Computed values

Si(100)-(2×1), with one H on each dimer atom, etch step (*Si)2(*SiH)SiH + Br2(g) → (*Si)2(*SiH)SiBr + HBr(g) (Br2 replacing H), 1.18 nm² cell by rev-vdW-DF2//r2SCAN+rVV10 (remark: r2SCAN+rVV10 missed its lab check on barriers; a lower path may exist; a spin crossing wasn't calculated; a structure isn't fully relaxed; its electronic state is in doubt; other bonds change too; the saddle covers only part of the step) -> activation barrier (from an intermediate) 1.45 eV, transition-state energy (relative to the separated reactants) 0.46 eV, reverse barrier (from the adsorbed products) 2.47 eV